Simulation summary

α-cristobalite SiO2(101) with 4.9 single silanols per nm², N atom (in a molecule with no bond to the surface; bonded to H, N and C; donating an H bond to O) of intact adsorbed benzotriazole, coverage 0.61 per nm² by HSE06 ΔSCF on r2SCAN+rVV10 geometries (remark: not checked against measurements) -> core-level N 1s binding-energy shift (relative to N bonded to H, C and N in gaseous benzotriazole) -0.18 eV